## Pt5Cu2Ga (Pbam)
PET-OMAD-S (machine-learned potential) results
average volume per atom: 14.0 Å^3/atom

## Ca6Sn2NS (Fm-3m), Na_Ca defect, 1 out of 18
DFT (PBEsol) results
average DOS within approximately ±0.4 eV of the Fermi level: 0.523 states/eV per atom

## Al2Te3(010) surface (Cc), 19.0 Å thin film
LAK results
ionization potential: 5.22 eV

## Ti5In2 (C2/m), v_Ti^0 defect (site 2 of 3), supercell size: 28 atoms, chemical potential limit: Ti-rich
MACE-MPA-0 (machine-learned potential) results
defect formation energy: 1.85 eV